When Br5CsMgRb2 (space group Immm) (ε_biax = -1.5% in the (100) plane) is calculated with r2SCAN+D3(BJ) (remark: without LO-TO splitting), the highest phonon wavenumber at q = 0 (without LO–TO splitting) is 229 1/cm.
When rock-salt hafnium(IV) carbide (ε_biax = +3% in the (111) plane) is calculated with DFT-r2SCAN (remark: without LO-TO splitting), the highest phonon wavenumber at q = 0 (without LO–TO splitting) is 384 1/cm.